When Cu_{Ca}× in CuCaO₂ (space group #123) (32-atom cell, from the pure elements) is calculated with LDA (remark: doubtful), the E_f is 6.64 eV. We ran r2SCAN on the (110) surface of MgZnO2 (space group P4/mmm) (10.6 Å film) and found that its E_vac − E_CBM is 2.76 eV. We ran PBEsol on Ga₃AsSb₂ (space group #119) and found that its a-axis lattice constant is 4.227 Å, its c-axis lattice parameter is 17.84 Å, its theoretical density is 5.499 g/cm^3, its mean nearest-neighbour (NN) spacing is 2.565 Å and its shortest interatomic distance is 2.508 Å. We ran r2SCAN on NiCoV₂SiGe (space group #24) (remark: doubtful: it includes the strain energy of another functional's geometry) and found that its E_form is -0.38 eV atom⁻¹. When a (100)-oriented surface of CuBiSeO (space group #129) (9.7 Å film) is calculated with r2SCAN, the surface formation energy is 0.54 J m-2. When TiHfSr₂O₆ (space group #225) is calculated with PW91, the E_form is -3.27 eV atom⁻¹. When the (110) surface of SiO2 (space group C2221) (8.8 Å film) is calculated with non-SCC DFTB (tight binding), the surface formation energy is 0.69 J m-2. Measurements on SiO2 (amorphous, fused silica) find a mean surface energy of 0.3 J/m² (approximate, solid-vapour). We ran MACE-MPA-0 (machine-learned potential) on V_{Pt}× (next to 7 Ni, 1 Pt and 5 Si) in Ni₆Pt₂GeSi₃ (space group #6) (24-atom cell, from the pure elements) and found that its E_f is 1.31 eV.